formula & method & remark & solute segregation energy from the preferred site in bulk silver (negative for binding) [eV] \\
\hline
diffusion of H along the fcc Ag Σ5 (210)[001] symmetric tilt GB & r2SCAN & this method missed its lab check & -0.18 \\